Calculated properties

Q: What does LDA+U give for CsErS2 (R-3m) (biaxial ε∥ = -1.2%, (0001) plane)?
A: The largest atomic spin magnetic moment is 2.918 μ_B.

Task: estimate the DFT (LDA) result for TiNi3 (Pm-3m) (lattice parameters set to TiIr3 values).
Answer: largest atomic spin magnetic moment 0.000 μ_B

Task: estimate the DD-r2SCANH result for InPbCrF6 (P3).
Answer: largest atomic spin magnetic moment 2.900 μ_B

Task: estimate the v2-sregTM result for Hf2ZrVN4 (P4mm) (remark: not the ground state; doubtful).
Answer: largest atomic spin magnetic moment 1.719 μ_B

Task: estimate the PBEsol+SOC result for Ce2TiAlO6 (R-3).
Answer: largest atomic spin magnetic moment 0.994 μ_B and maximum magnitude of the site-projected orbital moment 0.854 μ_B

Q: What does vdW-DF2 give for Sc3VO4Br4 (Fmm2) (at 6 GPa)?
A: The largest atomic spin magnetic moment is 1.792 μ_B.

Task: estimate the DFT-HSE06 result for PbRuTeO6 (P312) (biaxially strained by +2% in the (0001) plane, cell otherwise fixed).
Answer: largest atomic spin magnetic moment 1.343 μ_B, ΔE vs. the undeformed cell 12.34 meV/atom and avg. in-plane stress (+ = tension) 6.689 GPa

Task: estimate the DFT-HSE06 result for CaMnSi2O6 (R-3).
Answer: largest atomic spin magnetic moment 4.498 μ_B